DFT results

- GdNb2Al4 (I4/mmm): HSE06 (remark: doubtful: it includes the strain energy of another functional's geometry) E_f -0.48 eV atom⁻¹
- cubic Ni₆NAsBi₂ (Fm3̄m, #225): PBEsol E_f 0.01 eV atom⁻¹
- tetragonal PtRu₇ (P4/mmm, #123): r2SCAN E_f 0.08 eV atom⁻¹
- monoclinic Al₅Cu₃NiCo (Cm, #8): PBEsol E_f -0.36 eV atom⁻¹
- NbW2S4Se2 (P-3m1): rev-vdW-DF2 E_f -0.72 eV atom⁻¹
- monoclinic RuPd₃Te₆ (Cm, #8): LDA (remark: doubtful: it includes the strain energy of another functional's geometry) E_f -0.16 eV atom⁻¹
- hexagonal In₃AuPt₂Gd₃ (P6̄2m, #189): PBEsol E_f -0.93 eV atom⁻¹
- orthorhombic AuNaS₂ (Cmcm, #63): r2SCAN E_f -0.57 eV atom⁻¹
- Cs4Li2PBi (Amm2): PBEsol E_f -0.41 eV atom⁻¹
- rhombohedral Ga₂Al₅As₄Bi₃ (R3m, #160): PET-OMAD-S (machine-learned potential) E_f -0.13 eV atom⁻¹
- Ti2PdAuGa4 (Amm2): PBEsol E_f -0.43 eV atom⁻¹
- CdAlPS (R3m): LDA E_f -0.67 eV atom⁻¹
- trigonal GaB₂NP₂ (P3m1, #156): PBEsol E_f -0.47 eV atom⁻¹
- monoclinic In₃Ru₇ (C2/m, #12): HSE06 E_f 0.24 eV atom⁻¹
- trigonal Na₂CaSe₂ (P3̄m1, #164): r2SCAN E_f -1.65 eV atom⁻¹
- orthorhombic InRe₅ (Cmmm, #65): r2SCAN E_f 0.35 eV atom⁻¹
- trigonal Mo₃NbSe₇Te (P3m1, #156): r2SCAN+D3(BJ) E_f -0.75 eV atom⁻¹
- tetragonal Al₃Ir₂Mn (P4/mmm, #123): rMS-RPBEl (remark: doubtful: it includes the strain energy of another functional's geometry) E_f -0.74 eV atom⁻¹
- monoclinic Zn₄Ir₄MgLi₃ (Cm, #8): BLYP (remark: doubtful: it includes the strain energy of another functional's geometry) E_f -0.34 eV atom⁻¹
- AgNiS2 (P63/mmc): MACE-MPA-0 (machine-learned potential) E_f -0.19 eV atom⁻¹
- hexagonal AlGaPd₂Li₄ (P6̄m2, #187): PBEsol E_f -0.42 eV atom⁻¹
- monoclinic Cr₆C₅ (C2/m, #12): optB86b-vdW (remark: doubtful: it includes the strain energy of another functional's geometry) E_f -0.07 eV atom⁻¹
- MgCdHg4Se2Te4 (C2): MACE-MPA-0+D3(BJ) (machine-learned potential) (remark: doubtful: it relaxed to a cell whose proportions differ from the given one's by over 8%) E_f -0.26 eV atom⁻¹
- monoclinic BiYBa₂O₂Te₃ (Cm, #8): MACE-MPA-0 (machine-learned potential) E_f -1.86 eV atom⁻¹
- rhombohedral CdZn₃S₂Se₂ (R3̄m, #166): r2SCAN E_f -0.60 eV atom⁻¹
- Pb2Sn2AsSb3 (C2/m): PET-OMAD-S (machine-learned potential) E_f 0.01 eV atom⁻¹
- Ga4B2As5Sb (P3m1): LDA E_f 0.04 eV atom⁻¹
- tetragonal Ni₃B (I4̄2m, #121): r2SCAN E_f -0.20 eV atom⁻¹ [measured: Ni3B (orthorhombic, Pnma): formation enthalpy = -88.9 kJ/mol (298 K)]
- TiZr3S6Se2 (R-3m): r2SCAN E_f -1.66 eV atom⁻¹
- monoclinic Ag₃Au₂Pd₄ (C2/m, #12): r2SCAN E_f -0.11 eV atom⁻¹
- VMoSi (Pnma): PBEsol E_f -0.35 eV atom⁻¹
- tetragonal ordered W₂.₅Mo₀.₅Ni (P4̄m2, #115): OFR2 (remark: doubtful: it includes the strain energy of another functional's geometry) E_f 0.13 eV atom⁻¹